Compound & System & Theory & Remark & Result \\
\hline
aqueous Si-O scission with H2PO4⁻ as the etching species (Si(OSiH3)3-OH cluster for SiO2) & 3 further explicit waters, etchant at 1 mol/L, associative path & r2SCAN-D4/SMD//B3LYP-D4 & this method missed its lab check; the change with temperature is unreliable & log10(k_Eyring/s⁻¹) per bond at 80 °C with 1 mol/L etchant 4.2; log10(k_Eyring/s⁻¹) per bond at 160 °C with 1 mol/L etchant 3.9 \\
a Si vacancy near the interface of SiO2 on the polar faces of 4H-SiC & 0.7 Å into the 4H-SiC from interface 1, the Si face, (0001), of 4H-SiC against SiO2, at a site bonded to 3 C + 1 O & DFT-HSE06 & one site in one model; its rebonding leaves an atom further out short of a bond; a broken-symmetry spin state & net spin moment, q = -1 1 μB; shortest O-C internuclear distance across the vacancy with the defect in charge state -1 2.88 Å; peak single-atom spin from Hirshfeld population analysis, on C, in the -1 charge state 0.56 μB \\
clean (110) facet of W & tetraisopropoxohafnium adsorbed on a full inhibitor layer of (dimethylamino)trimethylsilane (bound by SiMe3(NMe2) → SiC5H14N* + ½ H2; 2.0 per nm²), 1.48 nm² cell & transition-state theory on rev-vdW-DF2//r2SCAN+rVV10 & not checked against measurements; with estimated vibrations & decadic logarithm of the molecular desorption rate constant in s⁻¹ at 150 °C 12.6 \\
ZrO2 in the monoclinic P21/c phase with cation-site fractions of 6.25% La and 3.12% Ge and a compensating O-site vacancy fraction of 1.56% & stress-free, one quasi-random Zr29La2GeO63 cell & r2SCAN+rVV10 & - & ECN of La 6.6; average bond length of La 2.372 Å; ECN of Zr 6.6; average bond length of Zr 2.140 Å; ECN of Ge 4.4; average bond length of Ge 1.843 Å \\
a-Si3N4 surface bearing 4.3 NH2 groups and 4.3 NH groups per nm² & reaction N-H* + Ru(tmm)(CO)3 → N-Ru(CO)3(tmm·H)* (Ru(tmm)(CO)3 = tricarbonyl(trimethylenemethane)ruthenium) at a full inhibitor layer of 2,2,6,6-tetramethyl-3,5-heptanedione (enol) (bound by Hthd + NH2* → C11H19O2* + NH3; 1.7 per nm²), 1.16 nm² cell, gas at 10 Pa & transition-state theory on ωB97M-V//r2SCAN+rVV10 & not checked against measurements; from a constrained structure, not a true saddle; its edge-sharing tetrahedra may be unusually reactive; one patch of a glass that a learned potential made; the final products' energy is unknown; the slab has a lower form; with estimated vibrations & log10(net TOF / s⁻¹) at 150 °C, without competing reactions -45.5; log10(net TOF / s⁻¹) at 250 °C, without competing reactions -36.9; log10(net TOF / s⁻¹) at 350 °C, without competing reactions -31.0 \\
beta-Ga2O3 & complex formed by a substitutional F impurity at the O site and a H interstitial defect (F_{O}–H_{i}), charge 0, at a 3-fold site of O, C1 symmetry & DFT-r2SCAN & - & minimum H-Ga bond distance at the defect site 1.609 Å; minimum F-Ga bond distance at the defect site 1.948 Å; net spin magnetic moment 0 μB \\
α-cristobalite SiO2(101) (4.9 single silanols per nm²) with adsorbed Pt(PF3)4 & coverage 0.61 per nm², intact & r2SCAN+rVV10 & - & deformation energy of the surface 0.03 eV; adsorbate contribution to the deformation energy 0.03 eV; interaction energy between the deformed adsorbate and the deformed surface -0.79 eV; nonlocal vdW term of the adsorption energy -0.47 eV \\
indium zinc oxide (amorphous, 2 In per 1 Zn) & O atom (bonded to 4 In at 2.11 to 2.29 Å), defect-free, quenched sample 2 & DFT-r2SCAN & such values missed their lab check; a learned potential made the glass & ¹⁷O quadrupole coupling C_Q (eQV_zz/h) -1.74 MHz; quadrupolar asymmetry parameter ηQ 0.66 \\
gas-phase dissociative ionization e⁻ + AlMe2(SiMe3) → AlMe2⁺ + SiMe3 + 2 e⁻ & - & CCSD(T)//ωB97X-D3(BJ) & not checked against measurements & 0 K thermochemical limit for the reaction 9.16 eV \\
low-density amorphous InGaZnO4 (5.53 g/cm³) & O atom (bonded to 1 Ga and 2 Zn; to 1 Ga and 3 Zn without the defect; 3.40 Å from the defect) at interstitial H (charge +1; as a hydroxyl; nearest metals Zn at 2.4 Å, Zn at 2.4 Å, Zn at 2.4 Å, Ga at 2.4 Å and In at 2.7 Å) & DFT-r2SCAN & not checked against measurements; a learned potential made the glass; without the cell's charged background, about 0.2 eV higher per unit of positive charge; with the core hole its sign may differ & initial-state O 1s core-level binding energy shift relative to the O average in the defect-free film -0.68 eV; initial-state O 1s core-level binding energy shift relative to the same atom in the defect-free structure 0.04 eV \\
amorphous HfO2 with 6.7 OH per nm² & H2 adsorbed on a full inhibitor layer of (dimethylamino)trimethylsilane (bound by SiMe3(NMe2) + H* → SiC3H9* + C2H7N; 2.5 per nm²), 1.19 nm² cell & rev-vdW-DF2//r2SCAN+rVV10 & r2SCAN+rVV10 missed its lab check on layers' densities and losses; one patch of a glass that a learned potential made & adsorption energy of the intact molecule, negative when bound -0.13 eV \\
the gas-phase dissociative electron attachment e⁻ + IrCl3Br → IrCl2Br⁻ + Cl & - & CCSD(T)//ωB97X-D3(BJ) & not checked against measurements; a ground state's spin is unsure & 0 K thermochemical limit for the reaction -1.34 eV \\